## the reaction Ru(acac)2(CO)2* → Ru(CH3C(O)CHC(CH2)O)(acac)(CO)2* + H* on Ru(0001) precovered with 15.7 Zn per nm², 1.59 nm² cell, acac: acetylacetonate
harmonic transition-state theory on rev-vdW-DF2 results
remark: this method missed its lab check on clean surfaces' barriers; may be too fast, as any rise to the separated fragments isn't counted
log10 of the forward rate constant in s⁻¹ (200 °C): -2.9
log10 of the forward rate constant in s⁻¹ (300 °C): -0.3
log10 of the forward rate constant in s⁻¹ (400 °C): 1.6
log10 of the reaction probability per collision from the gas (300 °C): -14.9

## reaction Rh(acac)(cod)* + O* → Rh(cyclo[CH2CH2CHCHCH2CHCHCH])(acac)* + OH* on Rh(111) precovered with 7.6 O per nm², 1.57 nm² cell, acac: acetylacetonate, cod: 1,5-cyclooctadiene
harmonic transition-state theory on optB88-vdW//rev-vdW-DF2 results
remark: the same calculation in rev-vdW-DF2 missed its lab check on clean surfaces' barriers; the layer rearranges into a higher form than its reference, and a lower one may exist; the layer has a lower arrangement that the search missed; the search may have missed a lower arrangement of the layer; may be too fast, as any rise to the separated fragments isn't counted
log10 of the forward rate constant in s⁻¹ (200 °C, per site at unit coverages): -6.7
log10 of the forward rate constant in s⁻¹ (300 °C, per site at unit coverages): -3.4
log10 of the forward rate constant in s⁻¹ (400 °C, per site at unit coverages): -1.1

## reaction Al(N(CH3)2)3* → Al(N(CH3)2)2* + N(CH3)2* on Al-terminated RuAl(100) precovered with 1.9 tmm per nm², 1.61 nm² cell, tmm: trimethylenemethane
harmonic transition-state theory on rev-vdW-DF2 results
remark: this method missed its lab check on clean surfaces' barriers; may be too fast, as any rise to the separated fragments isn't counted
log10 of the forward rate constant in s⁻¹ (200 °C): 5.6
log10 of the forward rate constant in s⁻¹ (300 °C): 6.9
log10 of the forward rate constant in s⁻¹ (400 °C): 7.8
log10 of the reaction probability per collision from the gas (300 °C, if the layer doesn't block it): 0.0

## oxygen-assisted abstraction Ir(CH2CHCH2)(CO)3* + O* → Ir(CH2CHCH)(CO)3* + OH* on Ir(111) precovered with 7.4 O per nm², cell cross-section 1.61 nm^2
harmonic transition-state theory on rev-vdW-DF2 results
remark: this method missed its lab check on clean surfaces' barriers; a ligand is bound by another atom than usual; an adsorbed state may be short-lived; the barrier may be far too high, as the path may not begin at the reactant's lowest pose; may be too fast, as any rise to the separated fragments isn't counted
log10 of the forward rate constant in s⁻¹ (200 °C, per site at unit coverages): -2.9
log10 of the forward rate constant in s⁻¹ (300 °C, per site at unit coverages): 0.0
log10 of the forward rate constant in s⁻¹ (400 °C, per site at unit coverages): 2.1

## the reaction NiCl2* → NiCl* + Cl* on Si-terminated NiSi2(111) precovered with 6.1 I per nm², 1.15 nm² cell
harmonic transition-state theory on r²SCAN+rVV10//rev-vdW-DF2 results
remark: the same calculation in rev-vdW-DF2 missed its lab check on clean surfaces' barriers; a bond is so stretched that an adsorbate may be little more than its pieces; further bonds break past the saddle
log10 of the forward rate constant in s⁻¹ (200 °C): 12.0
log10 of the forward rate constant in s⁻¹ (300 °C): 12.0
log10 of the forward rate constant in s⁻¹ (400 °C): 12.1

## reaction Ti(CH2)(CH3)Cp2* → Ti(CH3)Cp2* + CH2* on Si-terminated C49-TiSi2(021) (axes a < c < b)
harmonic transition-state theory on RPBE//rev-vdW-DF2 results
log10 of the forward rate constant in s⁻¹ (200 °C): 3.9
log10 of the forward rate constant in s⁻¹ (300 °C): 5.4
log10 of the forward rate constant in s⁻¹ (400 °C): 6.4
log10 of the backward rate constant in s⁻¹ (300 °C, per site at unit coverages): 5.4

## decomposition of surface-bound (CH3)3CNH2 to surface-bound (CH3)3CNH and H on Mo(110) with 1.8 coadsorbed CH2CHCHCH2 per nm², cell cross-section 1.12 nm^2
harmonic transition-state theory on RPBE//rev-vdW-DF2 results
remark: the layer has a lower arrangement that the search missed; may be too fast, as any rise to the separated fragments isn't counted
log10 of the forward rate constant in s⁻¹ (200 °C): 5.9
log10 of the forward rate constant in s⁻¹ (300 °C): 7.1
log10 of the forward rate constant in s⁻¹ (400 °C): 8.0

## O-transfer step from adsorbed N2O to the Pt(111) surface, N2O* → N2* + O*
harmonic transition-state theory on optB88-vdW//rev-vdW-DF2 results
remark: the same calculation in rev-vdW-DF2 missed its lab check on barriers
log10 of the forward rate constant in s⁻¹ (200 °C): 8.4
log10 of the forward rate constant in s⁻¹ (300 °C): 9.0
log10 of the forward rate constant in s⁻¹ (400 °C): 9.4
log10 of the backward rate constant in s⁻¹ (300 °C, per site at unit coverages): -5.9
log10 of the reaction probability per collision from the gas (300 °C): -4.3

## surface reaction HCl(a) → Cl(a) + H(a) over Si-terminated IrSi(011) (cell axes b < a < c) precovered by F at 12.7 per nm², cell cross-section 1.57 nm^2
harmonic transition-state theory on optB88-vdW//rev-vdW-DF2 results
remark: the same calculation in rev-vdW-DF2 missed its lab check on clean surfaces' barriers; the surface itself rearranges; the layer rearranges into a lower form than its reference; the layer has a lower arrangement that the search missed; counts from the reactant's rearranged layer; the search may have missed a lower arrangement of the layer; may include a further rebuilding of the surface; the layer is metastable; only an estimate, as no saddle converged
log10 of the forward rate constant in s⁻¹ (200 °C): 9.4
log10 of the forward rate constant in s⁻¹ (300 °C): 9.6
log10 of the forward rate constant in s⁻¹ (400 °C): 9.8

## dissociation of adsorbed Al(N(CH3)2)2Cl into adsorbed Al(N(CH3)2)2 and Cl on Al-terminated Ni2Al3(10-11)
harmonic transition-state theory on optB88-vdW//rev-vdW-DF2 results
remark: the same calculation in rev-vdW-DF2 missed its lab check on barriers
log10 of the forward rate constant in s⁻¹ (200 °C): 3.8
log10 of the forward rate constant in s⁻¹ (300 °C): 5.7
log10 of the forward rate constant in s⁻¹ (400 °C): 7.0
log10 of the backward rate constant in s⁻¹ (300 °C, per site at unit coverages): 9.0
log10 of the reaction probability per collision from the gas (300 °C): 0.0

## elementary step SiH3CH3* → SiH2CH3* + H* on the Co/Si-terminated CoSi(100) surface precovered by 1.3 iPr-amd nm⁻², 1.56 nm² cell, iPr-amd: N,N'-diisopropylacetamidinate
harmonic transition-state theory on optB88-vdW//rev-vdW-DF2 results
remark: the same calculation in rev-vdW-DF2 missed its lab check on clean surfaces' barriers; it may split as it lands
log10 of the forward rate constant in s⁻¹ (200 °C): 11.2
log10 of the forward rate constant in s⁻¹ (300 °C): 11.6
log10 of the forward rate constant in s⁻¹ (400 °C): 11.8

## CH2CH(ads) → CH2(ads) + CH(ads) on NiAl(100) with Al termination
harmonic transition-state theory on RPBE//rev-vdW-DF2 results
remark: only an estimate, as no saddle converged
log10 of the forward rate constant in s⁻¹ (200 °C): -1.8
log10 of the forward rate constant in s⁻¹ (300 °C): 0.8
log10 of the forward rate constant in s⁻¹ (400 °C): 2.6
log10 of the backward rate constant in s⁻¹ (300 °C, per site at unit coverages): -4.6